Computed values

Formula; System; Theory; Remark; Electrostatic potential jump across the slab, top minus bottom vacuum [V]
monolayer ZrSe2 supported by a polar CuBiP2Se6 monolayer; commensurate √3×√3/1×1 stack, 30° relative rotation, matching strain applied to the polar layer, its dipole moment directed away from ZrSe2, which faces its copper-free side; optB86b-vdW; not checked against measurements; -0.468